A surface O atom (bonded to H and Hf, and to Zr of the adsorbate; 0.1 Å below the adsorbate-free surface's top heavy atom) beside the adsorbed product of the step O-H* + Zr(NMe2)4 → O-Zr(NMe2)3* + HNMe2 on hydroxylated m-HfO₂(1̄11) termination (per nm²: 2.3 terminal OH, 2.3 μ-OH, 2.3 H₂O) (surface concentration Γ = 0.76 nm⁻²) was studied in PBEsol ΔSCF on r2SCAN+rVV10 geometries (remark: its lab check passed, but had no case like this; the product may have lower forms), where its BE(O 1s) relative to E_vac of the surface prior to adsorption (single-line experimental calibration) equals 536.51 eV and its O 1s CLS relative to the substrate component equals 1.62 eV.

A surface O atom (bonded to 2 Si, and to Al of the adsorbate; 0.1 Å above the adsorbate-free surface's top heavy atom) beside intact adsorbed AlMe2(OiPr) on bare α-quartz SiO2(0001), closed by siloxane bridges (coverage 0.70 per nm²) was studied in r2SCAN ΔSCF on r2SCAN+rVV10 geometries (remark: its lab check passed, but had no case like this), where its BE(O 1s) relative to E_vac of the surface prior to adsorption (single-line experimental calibration) equals 539.02 eV, its O 1s CLS relative to the substrate component equals 0.71 eV, its initial-state term of ΔEB(O 1s) relative to the substrate line equals 0.85 eV and its O 1s XPS shift due to final-state effects, measured from the substrate's own peak equals -0.14 eV.

An O atom (bonded to 1 Si at 1.61 Å and 1 Ti at 1.89 Å with an angle of 116°; 4.2 Å from the defect's centre; 1.9 Å into the amorphous SiO2 from the electrode's outer plane) at La on Si's site (2.9 Å into the amorphous SiO2 from the electrode's outer plane) in a stack of TiN(001)/a-SiO₂/TiN(001) stack with 1.7 extra O atoms per nm² was studied in PBEsol ΔSCF on r2SCAN geometries (remark: atoms' shifts narrowly missed their lab check; one small model of the interface; atoms move off their sites; the oxide's binding energies are probably too high), where its Fermi-level-referenced O 1s binding energy (calibrated with one measured line) equals 530.18 eV.

An O atom (bonded to 3 Al at 1.78 to 1.84 Å; 4.8 Å into the amorphous Al2O3 from the electrode's outer plane) in a stack of amorphous Al₂O₃ MIM capacitor with Pt(111) electrodes was studied in LAK ΔSCF on r2SCAN geometries (remark: atoms' shifts narrowly missed their lab check; one small model of the interface; the oxide's binding energies are probably too high), where its Fermi-level-referenced O 1s binding energy (calibrated with one measured line) equals 530.86 eV.